1. Ge1 In2 Te4 Y1 in P2/m, No. 10: r²SCAN+rVV10 formation energy -0.63 eV per atom
2. Fe5 Pt4 Rh1 in Pmmm, No. 47: r²SCAN formation energy -0.30 eV per atom
3. LaMg2AuSn in I4mm: r²SCAN formation energy -0.69 eV per atom
4. Ir2 Ta1 Ti1 in P4/mmm, No. 123: r²SCAN formation energy -0.81 eV per atom
5. Au7 Cu5 Sn1 in Imm2, No. 44: r²SCAN formation energy 0.01 eV per atom
6. As5 Co1 Ti10 in I422, No. 97: r²SCAN formation energy -0.88 eV per atom
7. Nb7 Zn6 in R-3m, No. 166: r²SCAN formation energy -0.13 eV per atom
8. Cl1 I1 O1 Pa1 in R3m, No. 160: r²SCAN+rVV10 formation energy -2.54 eV per atom
9. Ir3 Ni4 Zn1 in C2/m, No. 12: r²SCAN formation energy -0.03 eV per atom
10. Fe1 La1 O6 Sr1 V1 in P1, No. 1: r²SCAN+U formation energy -2.88 eV per atom
11. morinite (NaCa2Al2(PO4)2(OH)F4·2H2O): r²SCAN formation energy -2.67 eV per atom
12. Co2 Sc1 Zn10 in Cmcm, No. 63: r²SCAN formation energy -0.14 eV per atom